rev-vdW-DF2 run on Ti(CH3CH(CH3)O)(CH3C(CH3)O) adsorbed on Si-terminated C49-TiSi2(021) (axes a < c < b) (remark: the surface itself rearranges) finished: shortest Ti-Si distance (adsorbate Ti, surface Si) = 2.45 Å, minimum Ti-Ti bond length between adsorbate and surface = 3.12 Å, shortest C-Si distance (adsorbate C, surface Si) = 1.98 Å, shortest O-Ti distance (adsorbate O, surface Ti) = 2.36 Å, d(C–C) in the adsorbate = 1.52 Å, longest Ti-O bond length in the adsorbate = 1.95 Å